DFT results

compound  system  method  remark  adsorption energy before reaction (negative if bound) [eV]
amorphous SiO2 surface with an F coverage of 4.1 nm⁻²  etch step (*O)2SiF2 + Cl(g) → (*O)SiClF2 + *O• (Cl• breaking the Si-O back bond, from the Si side; once the site has reacted with 1 HF), bonded neighbors of one Si in the initial state: F (1.56 Å), F (1.57 Å), O (1.60 Å), O (1.60 Å), lateral cell area 1.45 nm²  HSE06-D3(BJ)//r2SCAN+rVV10  not checked against measurements; one patch of a glass that a learned potential made; one site of one small amorphous model; the surface is metastable, as it has a lower form; without the halogen atom's spin-orbit coupling  -0.30